Calculated properties

Within PET-MAD-S 1.6+D3(BJ) (machine-learned potential), NaGeSb (space group P3m1) is found to have a heat of formation of -0.24 eV/atom.

Within PET-OMat-S+D3(BJ) (machine-learned potential), YAgTe₂ (space group P2/m) is found to have a min. optical phonon freq. at Γ (imag. as negative) of 30.72 cm-1.

Si6GeC5 (space group P31m) (+4.5% shear strain between [1-100] and [0001]) was studied in PBEsol (remark: without LO-TO splitting), where its highest optical phonon frequency at Γ equals 810 cm-1.

Within r²SCAN+D3(BJ), SnZr₂Se₃S₃ (space group P1) is found to have a conduction-band effective mass of 0.47 m_e.

Within LC-ωPBE, LiTlGeF₆ (space group P312) is found to have a min. optical phonon freq. at Γ (imag. as negative) of 44.57 cm-1.

PdCuSbO (space group P4/nmm) was studied in HSE06, where its volume equals 18.3 Å³/atom.

Ba₃SrTa₂S₉ (space group P3̄m1) was studied in r2SCAN, where its min. optical phonon freq. at Γ (imag. as negative) equals -83.20 cm-1.

Ti3NbC2N2 (space group Pmm2) was studied in LAK, where its calculated energy gap equals 0.00 eV.

ZnSiPSb (space group Cc) (biaxially strained by -1.5% in the (001) plane) was studied in PBEsol+D3(BJ), where its volume equals 21.6 Å³/atom.

InGa₂AlP₄ (space group P4̄2m) (biaxially strained by +1% in the (001) plane) was studied in PBEsol (remark: doubtful), where its relative permittivity ε_r (electronic contribution, averaged over directions) equals 10.30 and its polarization-averaged long-wavelength refractive index equals 3.209.

Within optPBE-vdW, YZnP (space group P6̄m2) is found to have a density of electronic states g(E) within roughly 0.2 eV on either side of the Fermi level of 0.152 states/eV per atom, an average Fermi velocity of 4.576 10⁵ m/s, a ħω_p (directional average) of 2.166 eV, a ħω_p,ab of 2.166 eV, a bare c-axis plasma frequency ω_p,c of 2.166 eV and a direction-averaged ρλ of 64.98 10⁻¹⁶ Ω m².

Within LDA, Ba3SrTa2O9 (space group P-3m1) (remark: doubtful: it includes the strain energy of another functional's geometry) is found to have a heat of formation of -3.33 eV/atom.

KRb₂TeF (space group P4/mmm) was studied in PBEsol, where its heat of formation equals -1.69 eV/atom.

hexagonal close-packed titanium (-1% uniaxial deformation along [112̄0]) was studied in GFN1-xTB (tight binding), where its min. optical phonon freq. at Γ (imag. as negative) equals 150.9 cm-1.

Within r2SCAN, PdAuNiSn₂ (space group P3m1) (biaxially strained by -0.5% in the (101̄0) plane) (remark: without LO-TO splitting) is found to have a highest optical phonon frequency at Γ of 206 cm-1.

Within MACE-MPA-0 (machine-learned potential), Au₃Pd (space group P6₃/mmc) is found to have a volume of 17.4 Å³/atom.